B$_{2}$H$_{6}$ on m-HfO$_{2}$(-111) bearing 2.3 singly coordinated OH, 2.3 bridging OH and 2.3 molecular H$_{2}$O per nm², molecular adsorbate, areal density 0.76 nm⁻² by r²SCAN+rVV10 => adsorbate charge state from Bader charge analysis (net charge, electron gain negative) 0.00 e, change in vacuum level on adsorption -0.08 eV
Σ25 (430)[001] symmetric tilt grain boundary in fcc Al by LAK + Landauer transport (remark: the same calculation in r2SCAN missed its lab check) => RA product 0.349 fΩ m², average reflection probability R 32.0 %, Landauer conductance per unit area 0.9180 ×10¹⁵ S/m²
amorphous InGaZnO_x (In/Ga/Zn molar ratio 3/1/2), O atom (bonded to 2 In, 1 Ga and 1 Zn; 3.93 Å from the defect) at an O vacancy (charge 0; the missing O was bonded to 2 In, 1 Ga and 1 Zn; nearest metals Ga at 1.5 Å, In at 1.9 Å, Zn at 2.0 Å, In at 2.6 Å and Ga at 3.0 Å) by r2SCAN (remark: not checked against measurements; a learned potential made the glass; with the core hole its sign may differ) => initial-state O 1s binding energy relative to the average for oxygen in the defect-free film -0.41 eV, initial-state contribution to the O 1s binding energy shift, referenced to the same atom with no defect present -0.13 eV
Al$_{3}$YN$_{4}$ (space group Cm), $\mathrm{Ru_{Al}}$ center, atomically ordered alloy, substitution at the 2a Wyckoff site, 4 neighbouring N atoms, average site–N distance 1.95 Å by HSE06 => maximum stable charge state, q$_{max}$ 3 e, minimum stable charge state -2 e
underdense amorphous InGaZnO$_{4}$ of density 4.75 g/cm³, Zn atom (neighbours O at 1.85, 1.96 and 2.03 Å; H at 1.71 Å; nearest metal Zn at 2.50 Å; 1.71 Å from the defect) at an O vacancy holding two H (charge 0; as two H on metals; the missing O was bonded to 1 In and 3 Zn; nearest metals Zn at 1.9 Å, In at 2.0 Å, Zn at 2.1 Å, Zn at 2.9 Å and Zn at 3.1 Å) by r2SCAN (remark: such values missed their lab check; a learned potential made the glass) => ⁶⁷Zn quadrupolar coupling constant C_Q -24.9 MHz, EFG tensor asymmetry 0.12
SiF$_{2}$ on the Si-terminated (10-12) surface of NbSi$_{2}$ by RPBE//rev-vdW-DF2 (remark: the same calculation in rev-vdW-DF2 missed its lab check) => chemisorption or physisorption energy (negative if bound) -1.38 eV, formation energy (gas-phase references: HF, SiH$_{4}$, H$_{2}$) -2.27 eV
third transition state in the aqueous cleavage of the In-O bond of In(OH)2(H2O)-OGa(OH)2(H2O) (a cluster model of an oxide of In, Ga, Zn or Sn, such as IGZO or ITO) by H3PO4, 3 further explicit waters, etchant at 1 mol/L, a path on which the metal first binds the new group; at this point: In-O breaks by ωB97M-V/SMD//B3LYP-D4 => IAO-derived charge of the indium center 1.63 e, leaving O atom charge (IAO) -0.86 e
amorphous SiO2 with 4.1 OH per nm², band of the Hf-N stretch of N bonded to two C and Hf (mixed with the skeletal bend at N bonded to two C and Hf; one mode per cell) at the reacting site after the step O-H* + O-Hf(C5H5)(NMe2)2* → (O)2Hf(C5H5)(NMe2)* + HNMe2 (earlier: HfCp(NMe2)3 binds at O-H and loses NMe2 as HNMe2), 1.5 nm² cell by PBEsol (remark: not checked against measurements; one small patch, and a learned potential made the glass; the product may have lower forms; less sure, as it couples to atoms that were held) => infrared band strength per cell for out-of-plane polarisation 3.1 km/mol